DFT-HSE06 gives the neutral tin vacancy (4-fold site) in Ag6Sn5 in C2/m (supercell size: 33 atoms, chemical potential limit: Ag-rich) (remark: doubtful: it includes the strain energy of another functional's geometry) a formation energy E_f of 0.6 eV.

DFT-PBEsol predicts that a neutral In vacancy (site 5 of 6) in In3NPSb in Cm (36-atom cell, from the pure elements) has a formation energy E_f of 2.5 eV.